Computed values

1. borosilicate glass with an atomic ratio B:Si = 4:15 (modeled as Si$_{30}$B$_8$O$_{72}$), one CO2 molecule, at one cell's bottleneck, in a ring of 9 Si, 1 B and 10 O atoms, centred 1.81 Å from the nearest atom of the undisturbed glass, closest contact C to O 2.49 Å: rev-vdW-DF2 on r²SCAN+rVV10 geometries (remark: not checked against measurements; the glass is a bond-switching model) barrier to permeation (highest point of the easiest path through the glass, relative to the free gas) 0.83 eV, barrier to diffusion (highest point of the easiest path through the glass, relative to the lowest site) 1.28 eV
2. silicon vacancy near the interface between SiO$_2$ and Si$_{0.75}$Ge$_{0.25}$(001) strained to the Si lattice, 3.5 Å from interface 1 on the Si$_{0.75}$Ge$_{0.25}$ side, at a site with 1 Ge and 3 Si nearest neighbours: HSE06 (remark: one site in one model; this method missed its lab check) isotropic Si-29 hyperfine coupling of the atom with the most spin (charge state -1) -479.8 MHz
3. amorphous gallium zinc oxide with an atomic Ga:Zn ratio of 1:1, O atom (neighbours Ga at 1.80 Å (which has 4 O), Zn at 1.91 Å (4 O), Zn at 1.91 Å (4 O); 3.32 Å from the defect) at an O vacancy (charge +2; the missing O was bonded to 1 Ga and 2 Zn; nearest metals Zn at 2.5 Å, Zn at 2.5 Å, Ga at 2.8 Å, Ga at 3.1 Å and Ga at 3.4 Å), convolved with a 1 eV broadening function, energies calibrated on the observed peak of ZnO: LAK with a full core hole on r²SCAN geometries (remark: not checked against measurements; a learned potential made the glass; includes a lasting rearrangement of the glass) peak cross-section of the O K-edge absorption (1st of 3 peaks) 1.16 Mb, peak cross-section of the O K-edge absorption (2nd of 3 peaks) 0.82 Mb, peak cross-section of the O K-edge absorption (3rd of 3 peaks) 0.37 Mb
4. O vacancy near the interface of ZrO$_2$/SiO$_2$ on the (001) surface of Si, interface 3 (2nd SiO$_2$/ZrO$_2$) + 4.7 Å into a-ZrO$_2$, site with 3 bonded Zr: HSE06 (remark: one site in one model; the defect moves or rebonds away from this site) net spin moment (charge state +2) 0.00 μB, shortest distance across the vacancy, Zr-Zr (charge state +2) 3.73 Å
5. clean β-Ga$_2$O$_3$(010), ordered monolayer of the thiol C4H10S (R-SH → RS* + H*, R = butyl, H* on a surface anion), grafting density 2.91 molecules/nm², 2 per simulation cell: BEEF-vdW on rev-vdW-DF2 geometries (remark: this kind of calculation missed its lab check; such changes were mostly too negative) change in work function on coating (the step in the vacuum level, with no band bending) -1.08 eV
6. substitutional W on Ti sites at the (131) twin boundary in C54 TiSi$_2$, solute coverage 2.74 nm⁻², axes a < b < c: PBEsol + Landauer transport (remark: the same calculation in r2SCAN missed its lab check on pure metals' clean boundaries; the solute hardly binds there; the solute's site lies off the boundary plane; may not be converged) specific resistance added to the clean boundary's 0.6 fΩ m², specific resistance 2.52 fΩ m², mean electron reflection probability 61.1 %, Landauer conductance per area 0.2423 ×10¹⁵ S/m²
7. hydroxylated hexagonal La$_2$O$_3$(0001) (10.0 OH/nm²), surface O atom (bonded to 2 H and 2 La; donating 2 H bonds to O; 0.3 Å above the adsorbate-free surface's top heavy atom) beside intact adsorbed hexafluoroacetylacetone (enol), at a coverage of 0.83/nm²: PBEsol ΔSCF on r²SCAN+rVV10 geometries (remark: its lab check passed, but had no case like this; one of several forms of this termination; the surface is metastable, as it has a lower form; the substrate's O line converged slowly; a bond of the surface opens; a little less sure, as it converged slowly) core-level O 1s binding-energy shift (relative to the substrate's own line) 4.08 eV
8. wurtzite GaN (No. 186), indium-fluorine pair ($\mathrm{In_{Ga}}$–$\mathrm{F_{i}}$), charge 0, spin 1/2, about C1 symmetry, nucleus: Ga with 4 N at 1.90 to 1.93 Å, 1.9 Å from the atom with the most spin: HSE06 (remark: this charge is never the stable one; the isotropic part lacks core polarization) isotropic ⁶⁹Ga hyperfine coupling a -107 MHz, axial ⁶⁹Ga hyperfine coupling b (A∥ = a + 2b) 1.63 MHz
9. SiO$_2$(101) (α-cristobalite, 4.9 single silanols/nm²), band of the O-H stretch of OH bonded to Zr (the 2nd highest in wavenumber of 3 such; one mode per cell) at the reacting site before the step Zr-O-H* + Hf(NMe2)4 → Zr-O-Hf(NMe2)3* + HNMe2 (earlier: ZrCl4 binds at O-H and loses Cl as HCl, then H2O replaces the grafted group's Cl with OH, releasing HCl (three times)), in-plane cell area of 1.6 nm²: PBEsol (remark: not checked against measurements) infrared intensity (per cell, field normal to the surface) 0.7 km/mol
10. C_i near the nitrided SiO$_2$/4H-SiC(11-20) interface, a-SiO$_2$, 0.1 Å from interface 2, neighbours 1 H + 1 N + 1 Si at q = +2, 1 O + 2 Si at q = -2: HISS (remark: one site in one model; shallow levels aren't counted; the defect moves or rebonds away from this site) stable charge with the Fermi level at the VBM of 4H-SiC 2 e, stable charge with the Fermi level at the CBM of 4H-SiC 0.00 e
11. ordered Hf$_{0.5}$Zr$_{0.5}$O$_2$ (No. 7), hafnium vacancy, total magnetic moment 0 μB for q = 0 and 1 μB for q = -1: r2SCAN (remark: the same atoms are lower as another defect; a lower electronic state was found; such energies were too low in their lab check) vertical emission energy if radiative (electron capture at charge 0) 0.09 eV
12. clean diamond(001)-2×1, neutral Si atom on C's site, 1.01 nm² cell: HSE06-D3(BJ)//r²SCAN+rVV10 (remark: r2SCAN+rVV10 missed its lab check; a structure isn't fully relaxed; its electronic state is in doubt) segregation energy from the ninth atomic layer to the fourth atomic layer (under a dimer row) (negative if favourable) 1.28 eV